First-principles data

SevenNet-l3i5 (machine-learned potential) gives BiSrF₅ (C2/c, monoclinic) a formation energy of -3.13 eV per atom. PET-MAD-S 1.6 (machine-learned potential) predicts that Cs2RbKCd4Sb4 (C2/m) has a formation energy of -0.54 eV per atom. PET-OMat-S (machine-learned potential) predicts that the (010) surface of Zr2Ti3Ge4 (P21/c) (6.9 Å film) has a surface energy of 1.93 J/m². PBEsol predicts that OsTa₃ (P4/mmm, tetragonal) has a volume of 16.6 Å³ per atom. rev-vdW-DF2 gives a two-dimensional structure of Mo₂NbSe₆ (Cm, monoclinic) (2L) a density of states within about 0.2 eV of the Fermi level of 0.485 states/eV per atom. PBEsol predicts that ordered Pt₂Al₂.₅In₀.₅ (Cm, monoclinic) has a density of states within about 0.4 eV of the Fermi level of 0.195 states/eV per atom and an energy of mixing from Pt2In3 and Pt2Al3 in the P-3m1 structure of 21.71 meV/atom. MACE-MPA-0 (machine-learned potential) gives Fe substituting for Pt in Rh2PtNi (P4/mmm) (1 in 8) a substitution energy of -0.04 eV. HSE12 predicts that the point defect Fe_Mn (14-fold site) in NiCo₅Mn₄ (P4/mmm, tetragonal) (25% Fe doping) (remark: doubtful: the cell isn't fully relaxed) has a density of states within about 0.4 eV of the Fermi level of 0.229 states/eV per atom, a spin polarisation near the Fermi level of -3.48 %, a net spin moment of the cell of 24.8 μB and a largest spin moment on one atom of 4.014 μB. r²SCAN+SOC gives a NbHfN₂(110) slab (Pbcm, orthorhombic) (slab thickness = 8.0 Å) (remark: doubtful: it includes the strain energy of another functional's geometry) a surface energy of 2.52 J/m². PBEsol gives the point defect Sb_Mn in Al₁₂Mn (Im-3, cubic) (1-in-4 replacement) a density of states within about 0.4 eV of the Fermi level of 0.398 states/eV per atom. PET-OMat-S+D3(BJ) (machine-learned potential) gives GaInSe₃ (Cmc2₁, orthorhombic) a volume of 25.6 Å³ per atom. PBEsol predicts that TiMn2O6 (P-31m) (remark: not the ground state) has a volume of 9.4 Å³ per atom. HSE06 predicts that the neutral point defect V_Te (site 1 of 2) in Cd₃Mg₃S₄Te₂ (Pm, monoclinic) (periodic cell with 48 atoms) has a computed widest gap near the Fermi level of 2.006 eV and a computed gap between filled and empty levels of 2.006 eV. r²SCAN+rVV10 predicts that a FeScC₂(100) slab (P4/nmm, tetragonal) (slab thickness = 5.0 Å) (remark: doubtful: it includes the strain energy of another functional's geometry) has a surface energy of 2.29 J/m². HSE06 gives Bi substituting for Se (site 1 of 3) in a sheet of Hf2PtS3Se3 (1 in 9) (remark: doubtful: it includes the strain energy of another functional's geometry) a substitution energy of 2.00 eV. HSE06 gives the (100) surface of CoVS3 (P21/m) (5.8 Å film) a computed band gap of 0.00 eV.